Calculations on Ca(Al)-V(Al) in w-aluminum nitride (at the global minimum of its migration energy profile) with DFT (r2SCAN) (remark: the pair may not be bound; not checked against measurements) yield a lowest principal value of the elastic dipole (positive if it expands the crystal) (charge -4, Fermi level at the valence band top) of -7.2 eV, a middle principal value of the elastic dipole (positive if it expands the crystal) (charge -4, Fermi level at the valence band top) of 43.7 eV and a highest principal value of the elastic dipole (positive if it expands the crystal) (charge -4, Fermi level at the valence band top) of 44.3 eV.
With DD-r²SCAN, we obtain for Si(Hf)-H(i) in monoclinic hafnium oxide (space group #14) (minimum-energy configuration at every charge state) (remark: not checked against measurements) a lowest principal value of the elastic dipole (positive if it expands the crystal) (charge -1, Fermi level at the valence band top) of 6.2 eV, a middle principal value of the elastic dipole (positive if it expands the crystal) (charge -1, Fermi level at the valence band top) of 12.2 eV and a highest principal value of the elastic dipole (positive if it expands the crystal) (charge -1, Fermi level at the valence band top) of 15.5 eV.
With DD-r²SCAN, we obtain for Hf(In)-F(i) in IGZO (space group #10) (cation-ordered phase, lowest-total-energy configuration at each defect charge) (remark: not checked against measurements) a lowest principal value of the elastic dipole (positive if it expands the crystal) (charge 0) of 0.2 eV, a middle principal value of the elastic dipole (positive if it expands the crystal) (charge 0) of 5.5 eV and a highest principal value of the elastic dipole (positive if it expands the crystal) (charge 0) of 6.4 eV.
With hybrid DFT (HSE06), we obtain for P(Si)-V(C) in 3C-silicon carbide (minimum-energy configuration at every charge state) (remark: not checked against measurements) a lowest principal value of the elastic dipole (positive if it expands the crystal) (charge +2, Fermi level at the valence band top) of -7.3 eV, a middle principal value of the elastic dipole (positive if it expands the crystal) (charge +2, Fermi level at the valence band top) of -7.3 eV and a highest principal value of the elastic dipole (positive if it expands the crystal) (charge +2, Fermi level at the valence band top) of 7.4 eV.
With DD-r²SCAN, we obtain for F(O)-H(i) in rhombohedral lanthanum aluminate (minimum-energy configuration at every charge state) (remark: rough, as the host's stress is far from linear; not checked against measurements) a lowest principal value of the elastic dipole (positive if it expands the crystal) (charge 0) of 0.3 eV, a middle principal value of the elastic dipole (positive if it expands the crystal) (charge 0) of 8.1 eV and a highest principal value of the elastic dipole (positive if it expands the crystal) (charge 0) of 25.2 eV.
With hybrid DFT (HSE06), we obtain for the point defect V(O) in sinoite (disilicon dinitride oxide) (minimum-energy configuration at every charge state) (remark: the supercell may bias an open shell's anisotropy; not checked against measurements) a lowest principal value of the elastic dipole (positive if it expands the crystal) (charge -1, Fermi level at the valence band top) of -14.6 eV, a middle principal value of the elastic dipole (positive if it expands the crystal) (charge -1, Fermi level at the valence band top) of -3.2 eV and a highest principal value of the elastic dipole (positive if it expands the crystal) (charge -1, Fermi level at the valence band top) of -0.2 eV.
Calculations on Al(Si)-B(Si) in c-silicon (minimum-energy configuration at every charge state) with DFT (r2SCAN) yield a lowest principal value of the elastic dipole (positive if it expands the crystal) (charge -1, Fermi level at the valence band top) of -11.1 eV, a middle principal value of the elastic dipole (positive if it expands the crystal) (charge -1, Fermi level at the valence band top) of -5.4 eV and a highest principal value of the elastic dipole (positive if it expands the crystal) (charge -1, Fermi level at the valence band top) of -5.4 eV.
Calculations on the point defect Pt(Hf) in ordered Hf0.5Zr0.5O2 (space group #7) (ordered alloy, lowest-energy configuration for each charge state) with DFT (r2SCAN) (remark: the supercell may bias an open shell's anisotropy; not checked against measurements) yield a lowest principal value of the elastic dipole (positive if it expands the crystal) (charge +1, Fermi level at the valence band top) of -3.7 eV, a middle principal value of the elastic dipole (positive if it expands the crystal) (charge +1, Fermi level at the valence band top) of 2.6 eV and a highest principal value of the elastic dipole (positive if it expands the crystal) (charge +1, Fermi level at the valence band top) of 10.0 eV.
Calculations on the point defect Cu(i) in zirconium silicate (space group #141) (at the global minimum of its migration energy profile) with DFT-PBEsol (remark: not checked against measurements) yield a lowest principal value of the elastic dipole (positive if it expands the crystal) (charge +1, Fermi level at the valence band top) of 6.6 eV, a middle principal value of the elastic dipole (positive if it expands the crystal) (charge +1, Fermi level at the valence band top) of 9.8 eV and a highest principal value of the elastic dipole (positive if it expands the crystal) (charge +1, Fermi level at the valence band top) of 11.9 eV.
Calculations on the point defect Zn(Si) in zincblende Si0.5Ge0.5 (ordered alloy, lowest-energy configuration for each charge state) with DD-r²SCAN (remark: not checked against measurements) yield a lowest principal value of the elastic dipole (positive if it expands the crystal) (charge 0) of -0.9 eV, a middle principal value of the elastic dipole (positive if it expands the crystal) (charge 0) of -0.9 eV and a highest principal value of the elastic dipole (positive if it expands the crystal) (charge 0) of 6.9 eV.
Calculations on N(O)-H(i) in zincite (zinc oxide) (minimum-energy configuration at every charge state) with HSEsol (remark: not checked against measurements) yield a lowest principal value of the elastic dipole (positive if it expands the crystal) (charge 0) of -0.3 eV, a middle principal value of the elastic dipole (positive if it expands the crystal) (charge 0) of 3.9 eV and a highest principal value of the elastic dipole (positive if it expands the crystal) (charge 0) of 4.5 eV.
With RPBE, we obtain for vanadium incorporated on the Ti sublattice in C54 titanium disilicide (remark: not checked against measurements) a lowest principal value of the elastic dipole (positive if it expands the crystal) of -4.7 eV, a middle principal value of the elastic dipole (positive if it expands the crystal) of -4.0 eV and a highest principal value of the elastic dipole (positive if it expands the crystal) of -3.4 eV.
With DFT (r2SCAN), we obtain for the point defect Mg(i) in CuAu-I ordered In0.5Ga0.5As (ordered alloy, lowest-energy configuration along the migration path) (remark: a rival form or path lies close; not checked against measurements) a lowest principal value of the elastic dipole (positive if it expands the crystal) (charge +2, Fermi level at the valence band top) of 6.4 eV, a middle principal value of the elastic dipole (positive if it expands the crystal) (charge +2, Fermi level at the valence band top) of 10.7 eV and a highest principal value of the elastic dipole (positive if it expands the crystal) (charge +2, Fermi level at the valence band top) of 10.7 eV.
Calculations on the point defect Re(Ga) in wurtzite gallium nitride (minimum-energy configuration at every charge state) with DD-r²SCAN (remark: not checked against measurements) yield a lowest principal value of the elastic dipole (positive if it expands the crystal) (charge +1, Fermi level at the valence band top) of 1.0 eV, a middle principal value of the elastic dipole (positive if it expands the crystal) (charge +1, Fermi level at the valence band top) of 7.1 eV and a highest principal value of the elastic dipole (positive if it expands the crystal) (charge +1, Fermi level at the valence band top) of 8.6 eV.
With DD-r²SCAN, we obtain for Al(La)-H(i) in hexagonal lanthanum oxide (space group #164) (minimum-energy configuration at every charge state) (remark: not checked against measurements) a lowest principal value of the elastic dipole (positive if it expands the crystal) (charge -1, Fermi level at the valence band top) of -8.0 eV, a middle principal value of the elastic dipole (positive if it expands the crystal) (charge -1, Fermi level at the valence band top) of -5.8 eV and a highest principal value of the elastic dipole (positive if it expands the crystal) (charge -1, Fermi level at the valence band top) of 1.5 eV.
With DFT (r2SCAN), we obtain for the point defect O(i) in cassiterite (tin dioxide) (minimum-energy configuration at every charge state) (remark: the supercell may bias an open shell's anisotropy; not checked against measurements) a lowest principal value of the elastic dipole (positive if it expands the crystal) (charge +1, Fermi level at the valence band top) of -3.0 eV, a middle principal value of the elastic dipole (positive if it expands the crystal) (charge +1, Fermi level at the valence band top) of 13.8 eV and a highest principal value of the elastic dipole (positive if it expands the crystal) (charge +1, Fermi level at the valence band top) of 22.9 eV.
Calculations on the point defect Zn(i) in alpha-alumina (space group #167) (at the global minimum of its migration energy profile) with hybrid DFT (HSE06) (remark: a rival form or path lies close; not checked against measurements) yield a lowest principal value of the elastic dipole (positive if it expands the crystal) (charge +2, Fermi level at the valence band top) of 9.3 eV, a middle principal value of the elastic dipole (positive if it expands the crystal) (charge +2, Fermi level at the valence band top) of 9.3 eV and a highest principal value of the elastic dipole (positive if it expands the crystal) (charge +2, Fermi level at the valence band top) of 40.5 eV.
Calculations on B(Si)-P(Si) in beta-silicon nitride (space group #176) (minimum-energy configuration at every charge state) with hybrid DFT (HSE06) (remark: the pair may not be bound; not checked against measurements) yield a lowest principal value of the elastic dipole (positive if it expands the crystal) (charge -2, Fermi level at the valence band top) of -15.8 eV, a middle principal value of the elastic dipole (positive if it expands the crystal) (charge -2, Fermi level at the valence band top) of -6.0 eV and a highest principal value of the elastic dipole (positive if it expands the crystal) (charge -2, Fermi level at the valence band top) of -2.0 eV.
Calculations on the point defect Os(In) in c-indium oxide (minimum-energy configuration at every charge state) with hybrid DFT (HSE06) (remark: the supercell may bias an open shell's anisotropy; not checked against measurements) yield a lowest principal value of the elastic dipole (positive if it expands the crystal) (charge +3, Fermi level at the valence band top) of -0.1 eV, a middle principal value of the elastic dipole (positive if it expands the crystal) (charge +3, Fermi level at the valence band top) of 0.0 eV and a highest principal value of the elastic dipole (positive if it expands the crystal) (charge +3, Fermi level at the valence band top) of 1.9 eV.
Calculations on Zn on Si's site in alpha-quartz SiO2 (space group P3221) (in its lowest form at each charge) with HSEsol (remark: not checked against measurements) yield a lowest principal value of the elastic dipole (positive if it expands the crystal) (charge -2, Fermi level at the valence band top) of -0.4 eV, a middle principal value of the elastic dipole (positive if it expands the crystal) (charge -2, Fermi level at the valence band top) of 0.1 eV and a highest principal value of the elastic dipole (positive if it expands the crystal) (charge -2, Fermi level at the valence band top) of 6.2 eV.
With DFT (r2SCAN), we obtain for Cr on Ir's site next to a vacancy of Ir in fcc Ir (space group Fm-3m) (in the lowest form on its migration path) (remark: a rival form or path lies close; the same calculation in PBEsol missed its lab check) a lowest principal value of the elastic dipole (positive if it expands the crystal) of -16.4 eV, a middle principal value of the elastic dipole (positive if it expands the crystal) of -16.4 eV and a highest principal value of the elastic dipole (positive if it expands the crystal) of -15.9 eV.
With DFT (r2SCAN), we obtain for the point defect P(i) in zincblende zinc sulfide (space group #216) (at the global minimum of its migration energy profile) (remark: a rival form or path lies close; not checked against measurements) a lowest principal value of the elastic dipole (positive if it expands the crystal) (charge -1, Fermi level at the valence band top) of 5.4 eV, a middle principal value of the elastic dipole (positive if it expands the crystal) (charge -1, Fermi level at the valence band top) of 6.3 eV and a highest principal value of the elastic dipole (positive if it expands the crystal) (charge -1, Fermi level at the valence band top) of 21.0 eV.
With DD-r²SCAN, we obtain for the point defect Rh(Ga) in monoclinic gallium oxide (minimum-energy configuration at every charge state) (remark: the supercell may bias an open shell's anisotropy; not checked against measurements) a lowest principal value of the elastic dipole (positive if it expands the crystal) (charge +1, Fermi level at the valence band top) of 0.5 eV, a middle principal value of the elastic dipole (positive if it expands the crystal) (charge +1, Fermi level at the valence band top) of 2.6 eV and a highest principal value of the elastic dipole (positive if it expands the crystal) (charge +1, Fermi level at the valence band top) of 2.7 eV.
Calculations on the point defect F(i) in anatase (titanium dioxide) (at the global minimum of its migration energy profile) with DFT-PBEsol (remark: a rival form or path lies close; not checked against measurements) yield a lowest principal value of the elastic dipole (positive if it expands the crystal) (charge +1, Fermi level at the valence band top) of 4.8 eV, a middle principal value of the elastic dipole (positive if it expands the crystal) (charge +1, Fermi level at the valence band top) of 6.0 eV and a highest principal value of the elastic dipole (positive if it expands the crystal) (charge +1, Fermi level at the valence band top) of 6.4 eV.
Calculations on the point defect Hf(Ru) in hcp ruthenium with RPBE (remark: the same calculation in PBEsol missed its lab check) yield a lowest principal value of the elastic dipole (positive if it expands the crystal) of 11.2 eV, a middle principal value of the elastic dipole (positive if it expands the crystal) of 11.2 eV and a highest principal value of the elastic dipole (positive if it expands the crystal) of 15.2 eV.
With DD-r²SCAN, we obtain for N(O)-H(i) in rutile germanium dioxide (minimum-energy configuration at every charge state) (remark: not checked against measurements) a lowest principal value of the elastic dipole (positive if it expands the crystal) (charge 0) of 3.1 eV, a middle principal value of the elastic dipole (positive if it expands the crystal) (charge 0) of 5.6 eV and a highest principal value of the elastic dipole (positive if it expands the crystal) (charge 0) of 8.4 eV.
With DFT (r2SCAN), we obtain for H(i)-H(i) in α-germanium (minimum-energy configuration at every charge state) a lowest principal value of the elastic dipole (positive if it expands the crystal) (charge 0) of 2.8 eV, a middle principal value of the elastic dipole (positive if it expands the crystal) (charge 0) of 3.0 eV and a highest principal value of the elastic dipole (positive if it expands the crystal) (charge 0) of 3.0 eV.
Calculations on Ge(Zr)-O(i) in m-zirconia (minimum-energy configuration at every charge state) with DFT (r2SCAN) (remark: the supercell may bias an open shell's anisotropy; not checked against measurements) yield a lowest principal value of the elastic dipole (positive if it expands the crystal) (charge +1, Fermi level at the valence band top) of -5.8 eV, a middle principal value of the elastic dipole (positive if it expands the crystal) (charge +1, Fermi level at the valence band top) of 1.8 eV and a highest principal value of the elastic dipole (positive if it expands the crystal) (charge +1, Fermi level at the valence band top) of 9.9 eV.
Calculations on the point defect O(i) in cubic titanium carbide (at the global minimum of its migration energy profile) with DFT (r2SCAN) (remark: not checked against measurements) yield a lowest principal value of the elastic dipole (positive if it expands the crystal) of 5.0 eV, a middle principal value of the elastic dipole (positive if it expands the crystal) of 5.0 eV and a highest principal value of the elastic dipole (positive if it expands the crystal) of 25.1 eV.
With hybrid DFT (HSE06), we obtain for N on O's site in HfSiO4 (space group I41/amd) (in its lowest form at each charge) (remark: the supercell may bias an open shell's anisotropy; not checked against measurements) a lowest principal value of the elastic dipole (positive if it expands the crystal) (charge 0) of 1.2 eV, a middle principal value of the elastic dipole (positive if it expands the crystal) (charge 0) of 3.4 eV and a highest principal value of the elastic dipole (positive if it expands the crystal) (charge 0) of 6.8 eV.
Calculations on As on Si's site next to a vacancy of Si in NiSi2 (space group Fm-3m) (in the lowest form on its migration path) with RPBE (remark: not checked against measurements) yield a lowest principal value of the elastic dipole (positive if it expands the crystal) of -5.6 eV, a middle principal value of the elastic dipole (positive if it expands the crystal) of -4.8 eV and a highest principal value of the elastic dipole (positive if it expands the crystal) of -1.4 eV.